Simulation summary

| Formula | System | Method | Remark | Base-10 logarithm of the uptake rate on Mo(110) relative to SiOCH at 250 °C |
|---|---|---|---|---|
| bare Mo(110) vs. methylated amorphous SiO2 standing in for SiOCH, σ(Si-CH3) = 2.8 nm⁻², σ(OH) = 1.4 nm⁻² | initial uptake of MoO2Cl2 after the inhibitor butylphosphonic acid (100 Pa; a full layer wherever it stays), at 10 Pa precursor | transition-state theory on optB88-vdW//r²SCAN+rVV10 (no better than guessing on published processes) | r2SCAN+rVV10 missed its lab check on sticking probabilities; first steps on ideal surfaces, not a film's selectivity; one patch of a glass that a learned potential made; the slab may have a lower form; this approach missed its lab check on selectivity; uptake on SiOCH is rough | -26.4 |